DFT results

Crystal	Space group	Method	Field gradient Vzz (Sr) [×10²¹ V/m²]	Field gradient's asymmetry (Sr)	Quadrupole coupling size (Sr) [MHz]	Highest NQR line (Sr) [MHz]	Field gradient Vzz (La) [×10²¹ V/m²]	Field gradient's asymmetry (La)
Sr2LaInO	P4/mmm	r²SCAN+rVV10	-4.10	0.45	30.2	4.96	-7.03	0.00